DFT results

- cubic Ga1 O4 V2 (No. 227): SevenNet-l3i5 (machine-learned potential) mean atomic volume 11.0 Å3/atom
- Sr2HfFeO6 (Fm-3m), +1.6% biaxial strain in the (001) plane: DFT-PBEsol magnetic moment 0.20 Bohr magnetons per atom
- In3Al3N5P (P3m1), -0.75% biaxial strain in the (0001) plane: r²SCAN0 calculated band gap 0.45 eV
- cubic C7 Sn1 (No. 215): PET-OMAD-S+D3(BJ) (machine-learned potential) (remark: without LO-TO splitting) highest-frequency Γ mode without LO–TO splitting 1139 cm-1
- CsCl-type MgSc, -1% uniaxial deformation along [110]: PET-MAD-S 1.6 (machine-learned potential) strain energy per atom 0.564 meV/atom, tension-positive uniaxial stress -0.771 GPa
- Ta2Nb2CN3 (P4/mmm), at 8 GPa: DFT-r2SCAN volumetric strain -2.253 %
- cubic Ba1 O6 Sr1 Zr2 (No. 225), (111) biaxial strain, ε = -0.8%: DFT-PBEsol calculated band gap 3.17 eV
- orthorhombic Cu1 Ir1 Ni2 (No. 47): optB88-vdW near-Fermi-level density of states (DOS, window half-width ≈ 0.4 eV) 1.355 states/eV per atom, DOS spin polarization near EF -5.70 %, maximum site-projected spin moment 0.163 Bohr magnetons
- CsBaVO3 (Cmce): PBE+U a-axis lattice constant 6.081 Å, unit cell dimension b 12.08 Å, cell length c 13.26 Å
- tetragonal Hg1 S5 Sn4 (No. 139), in the unit cell of PbSn4S5: DFT-PBEsol near-Fermi-level density of states (DOS, window half-width ≈ 0.2 eV) 0.241 states/eV per atom
- BaCaMn2O6 (P4/mmm): DFT-PBEsol (remark: not the ground state; doubtful: it includes the strain energy of another functional's geometry) E_form -2.25 eV/atom
- orthorhombic Co1 Cs2 O4 Si1 (No. 36), (001)-layered antiferromagnetic order: PBE+U maximum site-projected spin moment 2.570 Bohr magnetons